formula & space group & case & method & remark & result \\
\hline
gas-phase dissociative electron attachment e⁻ + RhCp(C2H4)2 → Rh(C2H4)2⁻ + Cp & - & - & B2GP-PLYP-D3(BJ)//ωB97X-D3(BJ) & not checked against measurements & thermodynamic energy threshold E$_{thr}$ at 0 K 2.52 eV \\
gaseous MoS2 & - & name: molybdenum disulfide & ωB97M-V//ωB97X-D3(BJ) & spin-contaminated & cation energy change on optimisation from the neutral molecule's geometry -0.14 eV \\
glassy Ga$_2$O$_3$ & - & Ga atom (with a share of the trapped electrons; neighbours O at 1.89, 1.94 and 1.95 Å; nearest metal Ga at 2.49 Å; 1.63 Å from the defect) at an O vacancy holding one H (charge -1; as H on metal; the missing O was bonded to 3 Ga; nearest metals Ga at 1.6 Å, Ga at 1.6 Å, Ga at 2.1 Å, Ga at 3.3 Å and Ga at 3.4 Å) & r²SCAN ΔSCF & not checked against measurements; a learned potential made the glass; metals trap two of the electrons, and in HSE06 such forms are almost never as stable as charge +1; without the cell's charged background, about 0.2 eV higher per unit of positive charge & ΔBE(Ga 2p) relative to the Ga mean in the defect-free film -0.16 eV \\
Cl loss from TiCl(OH)⁺ to give Ti(OH)⁺ in the gas phase & - & - & ωB97M-V//ωB97X-D3(BJ) & not checked against measurements & E$_{diss}$ at 0 K 4.12 eV \\
aqueous B-N scission with F⁻ as the etching species (B(OH)$_2$-NHSiH$_3$ cluster for SiBN) & - & 3 additional explicit water molecules, 1 M etchant, associative mechanism & ωB97M-V/SMD//B3LYP-D4 & this method missed its lab check & ΔG‡ at 25 °C (maximum rise in G from the reactants or any prior minimum) 72.5 kJ mol⁻¹; decadic logarithm of the Eyring–Polanyi rate per bond in s⁻¹ at 25 °C with etchant at 1 mol dm⁻³ 0.1; per-bond log_10(k$_{TST}$/L mol⁻¹ s⁻¹) at 25 °C in the dilute limit 0.1 \\
methylated amorphous SiO$_2$ as a model for SiOCH, with 2.8 Si–CH$_3$ nm⁻² and 1.4 OH nm⁻² & - & reaction O-H* + Hf(NMe2)4 → O-Hf(NMe2)3* + HNMe2 (Hf(NMe2)4 = tetrakis(dimethylamido)hafnium) at a full inhibitor layer of (dimethylamino)trimethylsilane (bound by SiMe3(NMe2) + H* → SiC3H9* + C2H7N; 0.7 per nm²), A = 1.45 nm² per cell & optB88-vdW//r²SCAN+rVV10 & not checked against measurements; one patch of a glass that a learned potential made; the slab may have a lower form & ΔE$_{rxn}$ (separated reactants → adsorbed products) -1.80 eV; net reaction energy with reactants and products at infinite separation -1.15 eV \\
N vacancy near the pseudomorphic Al$_{0.25}$Ga$_{0.75}$N/GaN(0001) interface & - & 6.0 Å inside Al$_{0.25}$Ga$_{0.75}$N, measured from interface 1 with the Ga-polar (0001) face of GaN, bonded to 1 Al and 3 Ga & hybrid DFT (HSE06) & one site in one model; one charge is only metastable; this method missed its lab check & E$_T$,vert(+1→0) − E$_V$(GaN) 3.80 eV; Franck-Condon shift in the final state of the +1 → 0 charge transition 0.54 eV; E$_T$,vert(0→+1) − E$_V$(GaN) 2.45 eV; Franck-Condon shift in the final state of the 0 → +1 charge transition 0.81 eV; ΔQ = (Σ m$_i$ ΔR_i²)^½ between charge states +1 and 0 2.8 amu^½ Å \\
gaseous InBr3(NHMe2) & - & name: tribromo(dimethylamine)indium & ωB97X-D3(BJ) & - & In–Br distance (center to ligand) 2.456 Å; d(In–N) 2.256 Å; angle between two In–Br bonds 117 degrees; smallest angle between In–Br and In–N bonds at the same In atom 99 degrees; largest ∠Br–In–N 100 degrees \\
a-Al$_2$O$_3$ on a-SiO$_2$ & - & Al atom (bonded to 4 O at 1.71 to 1.85 Å; 2.1 Å from the defect's centre; 0.5 Å into the amorphous Al2O3 from the interface) at an O vacancy (charge +2; 0.5 Å into the amorphous SiO2 from the interface) in a stack & HSE06 ΔSCF & atoms' shifts narrowly missed their lab check; one small model of the interface; the frozen core made Al's shifts 12% off in test molecules & Al 2p chemical shift from the average binding energy in the bulk-like region of the amorphous Al$_2$O$_3$ in the absence of the defect 2.08 eV \\
transition state for diffusion of H into the Si-terminated tetragonal WSi2(112) surface & - & H at 1.2 at./nm², between its strongest binding sites on the surface and within 2.15 Å below it & rev-vdW-DF2 & - & H vibrational frequency (lower of two transverse modes, frozen lattice) 374 cm⁻¹; higher of the two H vibrational frequencies perpendicular to the path (host atoms fixed) 1990 cm⁻¹ \\
hydroxylated m-HfO$_2$(-111) with terminal and bridging OH coverages of 2.3 and 2.3 nm⁻² & - & reacted acetylacetone (enol) (split into C5H7O2 (on Hf) and H (on O)), surface coverage 0.76 nm⁻² & r²SCAN on r²SCAN+rVV10 geometries & other products may be lower & vacuum level with the adsorbate relative to that of the adsorbate-free surface -0.74 eV \\
Ge substituting for Ti in amorphous TiN & - & averaged over the different sites & DFT (r2SCAN) & not checked against measurements; a learned potential made the glass & E$_{sub}$ (vs. bulk Ge and bulk Ti) 4.29 eV \\
a-Al$_2$O$_3$ (7.2 OH/nm²) & - & inhibitor layer of aniline (bound by aniline + OH* → C6H6N* + H2O), A = 1.11 nm² per cell & r²SCAN+rVV10 & this method missed its lab check on layers' densities and losses; one patch of a glass that a learned potential made; the full layer is unfavourable at 200 °C and 100 Pa; the slab has a lower form & saturation uptake per unit area, until sites run out or further molecules gain over 0.6 eV less than the first 4.5 molecules per nm² \\
polar o-Hf$_{0.5}$Zr$_{0.5}$O$_2$ with 3.12% of the cations replaced by Mg and 1.56% of the O sites left vacant as compensation & - & (001) thin film under 0% biaxial strain, one quasirandom Zr$_{16}$Hf$_{15}$MgO$_{63}$ supercell & DFT-PBEsol & not checked against measurements & computed band gap (counting any defect levels) 3.67 eV \\
CCO* dissociation into CO* and C* on Rh(111) & - & - & r²SCAN+rVV10//rev-vdW-DF2 & the same calculation in rev-vdW-DF2 missed its lab check; the slab's lower magnetic state isn't used & reaction barrier measured from the adsorbed reactant 0.41 eV \\
fluorinated bixbyite Y2O3(111), with 3.1 bridging F per nm² & - & etch step *YF2 + *O + HF(g) + H2O(g) → *YF2-F + *O-H + H2O(g) (HF splitting its H-F bond over YF2 and O, with H2O as the proton's relay), 1.94 nm² cell & RPBE//r²SCAN+rVV10 & not checked against measurements; no saddle was found; the barrier from the intact adsorbed state is unknown & overall barrier including desorption (largest rise from any state to a later one) 0.58 eV \\
non-crystalline In-Ga oxide of metal composition In:Ga = 1:2 & - & Ga atom (bonded to 5 O; 3.54 Å from the defect) at an O vacancy holding two H (charge +2; as one H on metal and a hydroxyl; the missing O was bonded to 1 In and 2 Ga; nearest metals Ga at 1.8 Å, In at 2.1 Å, Ga at 2.2 Å, In at 3.3 Å and Ga at 3.6 Å) & HSE06 on r²SCAN geometries & such values missed their lab check; a learned potential made the glass; the structure isn't a minimum in HSE06 & quadrupole interaction constant C_Q of the ⁷¹Ga nucleus 15.0 MHz \\
reactant complex of the gas-phase reaction Al(CH3CH(CH3)O)(CH3)2 + B(OH)(OSiH3)2 → Al(OB(OSiH3)2)(CH3)2 + CH3CH(CH3)OH & - & singlet; second reactant: a molecular model of boron's hydroxyl; surface modeled: silica & PBE0-D3(BJ)//ωB97X-D3(BJ) & not checked against measurements & enthalpy at 298 K with respect to the infinitely separated reactants -122.7 kJ mol⁻¹ \\
the Ru adatom on Al-terminated CsCl-type RuAl(111) & - & ideal cut, lowest-energy termination & DFT (r2SCAN) & not checked against measurements; uses lower magnetic states in which it wasn't relaxed; this ideal face wouldn't be stable in equilibrium & attempt frequency (Vineyard) 3.8 THz; magnitude of the imaginary frequency at the transition state 2.0 THz \\
BSG (Si$_{30}$B$_8$O$_{72}$, B:Si = 4:15) & - & reaction B-O + H2O → B-OH + H-O of one molecule with one B-O bond, site-averaged over 3 representative bonds & rev-vdW-DF2 on r²SCAN+rVV10 geometries & the same calculation in r2SCAN+rVV10 missed its lab check on reaction energies; the glass is a bond-switching model & product-state energy with the free molecule plus empty glass as the zero of energy (negative = more stable) -0.22 eV \\
an isolated pair of neutral H and Ta atoms & - & lowest electronic state found, classical scattering by the repulsive part of the potential, Ta striking H at rest, by laboratory energy & scalar-relativistic r²SCAN & not checked against measurements & cross-section for nuclear stopping at an energy of 18051 eV 235 eV Å²; cross-section for nuclear stopping at an energy of 54154 eV 343 eV Å²; cross-section for nuclear stopping at an energy of 180512 eV 444 eV Å²; cross-section for nuclear stopping at an energy of 541535 eV 493 eV Å² \\
wurtzite-structure GaN containing 4.17 at.% lithium and 4.17 at.% phosphorus relative to total cations & - & single-domain, fully relaxed Ga$_{44}$Li$_2$P$_2$N$_{48}$ supercell, one special quasi-random structure & hybrid DFT (HSE06) & not checked against measurements & elastic stiffness coefficient c11 (Voigt notation) 348 GPa; elastic stiffness coefficient c12 (Voigt notation) 126 GPa; elastic stiffness coefficient c13 (Voigt notation) 92 GPa; elastic stiffness coefficient c33 (Voigt notation) 380 GPa; elastic stiffness coefficient c44 (Voigt notation) 97 GPa \\
a free-standing (001) film of 6 cation layers cut from polar orthorhombic (Pca21) ZrO2 & - & polar axis c, with 1 × (O replaced by N on the positive face and O replaced by F on the negative face) per 27 Å² cell & one-shot HSE06 on r²SCAN+rVV10 orbitals and geometries & not checked against measurements & surface formation energy (mean of both faces, relative to the crystal and free HF and NH3 and H2O at 0 K) 2.02 J/m2; energy relative to the bulk monoclinic (P21/c) phase and free HF and NH3 and H2O at 0 K 624.3 meV per cation; parent-crystal ΔE vs. bulk monoclinic (P21/c) 62.4 meV per cation \\
amorphous phase of In-Ga-Zn-O with 2:2:1 cation stoichiometry & - & Zn atom (bonded to 4 O at 1.91 to 2.13 Å), no defects, quench #5 & HSE06 on r²SCAN geometries & such values missed their lab check; a learned potential made the glass & C_Q (e²qQ/h) of ⁶⁷Zn -21.1 MHz \\
melt-quenched amorphous InGaZnO$_4$ (quench rate 270 K/ps) & - & Zn atom (bonded to 5 O; to 4 O without the defect; 3.47 Å from the defect) at an O vacancy holding one H (charge +1; as H on metal; the missing O was bonded to 1 In and 2 Ga; nearest metals Ga at 1.8 Å, Ga at 2.0 Å, In at 2.5 Å, In at 3.2 Å and Zn at 3.2 Å) & DFT (r2SCAN) & such values missed their lab check; a learned potential made the glass; includes a lasting rearrangement of the glass & C_Q (e²qQ/h) of ⁶⁷Zn -17.5 MHz; quadrupole asymmetry parameter η 0.89 \\
crystalline ZnCl$_2$ & Pna21 & etch reaction ZnCl2(s) + 2 CO(g) → ZnCl2(CO)2(g) & ωB97M-V//r²SCAN+rVV10 & only r2SCAN+rVV10 has a lab check's verdict & overall reaction energy, normalized per atom removed 1.29 eV \\
hexagonal lanthanum sesquioxide & - & Si–vacancy defect pair ($\mathrm{Si_{La}}$–$\mathrm{V_{La}}$), most favourable atomic arrangement for each defect charge & DD-r²SCAN & not checked against measurements & minimum eigenvalue of the elastic dipole tensor P(q = -2), electron chemical potential at the VBM (positive for a defect that expands the host) -12.9 eV; intermediate principal value of the elastic dipole tensor (positive = expansive) for charge state -2, Fermi level at the VBM -7.6 eV; P$_1$ in the -2 charge state for E$_F$ = E$_v$ (elastic dipole principal values ordered P$_1$ ≥ P$_2$ ≥ P$_3$, positive for dilatation of the crystal) 1.1 eV \\
Ni-doped (11-22)[1-100] symmetric tilt GB in hcp Ru & - & 1 solute atom per 0.95 nm² & RPBE & the same calculation in r2SCAN missed its lab check & minimum segregation energy over all sites, relative to a substitutional site in bulk Ru (negative if bound) -0.16 eV \\
gas-phase dissociative ionization e⁻ + SiH2(NMe3) → SiH(NMe3) + H⁺ + 2 e⁻ & - & - & B2GP-PLYP-D3(BJ)//ωB97X-D3(BJ) & not checked against measurements & thermodynamic energy threshold E$_{thr}$ at 0 K 16.82 eV \\
beta-zirconium monosilicide & #63 & - & hybrid DFT (HSE06) & not checked against measurements & A$_{FS}$ (sum of spin-up and spin-down) 12.8 Å⁻²; ⟨v$_F$⟩ 7.19 ×10⁵ m/s; g(E$_F$), electronic density of states per atom at the Fermi level 0.210 states/(eV atom) \\
Cl-adatom-covered hexagonal MoSi$_2$(10-11) (Si-terminated) & - & in-plane cell area 1.07 nm² & rev-vdW-DF2 & - & work function of the adsorbate-covered surface at 0.9 per nm² 4.94 eV; average Bader charge per adsorbate at a coverage of 0.9 nm⁻² -0.69 e; work function of the adsorbate-covered surface at 3.7 per nm² 5.03 eV; average Bader charge per adsorbate at a coverage of 3.7 nm⁻² -0.70 e \\
porous organosilicate glass (SiCOH) with two methyl groups to three Si (modelled as Si27C18O45H54) & - & one triplet O2 molecule, at one cell's lowest site, centred 2.64 Å from the nearest atom of the undisturbed glass, closest contact O to H 2.70 Å & r²SCAN on r²SCAN+rVV10 geometries & not checked against measurements; the glass is a bond-switching model; the search can miss sites where the gas takes an electron or reacts & insertion energy (from the gas phase, negative when bound) -0.07 eV \\